MoCo₆Al (space group P6̄m2, No. 187), nickel dopant on a cobalt site (NiCo) (site 2 of 2), 1 in 18; HSE06 (remark: doubtful: it includes the strain energy of another functional's geometry); energy of substitution: -0.8 eV
Rb₂Mg₃GeP₄ (space group C222, No. 21), sulfur dopant on a phosphorus site (SP), 1 in 16; PBEsol (remark: doubtful: the cell isn't fully relaxed); energy of substitution: -1.1 eV
Ta₃Si₅C₈ (space group Pm, No. 6), gallium dopant on a silicon site (GaSi) (site 4 of 5), 1 in 10; HSE06; energy of substitution: 0.4 eV
Hf₂Zr₃C₂N₃ (space group R3m, No. 160), phosphorus dopant on a carbon site (PC) (next to 3 Hf and 3 Zr), 1 in 8; SevenNet-l3i5 (machine-learned potential); energy of substitution: 0.3 eV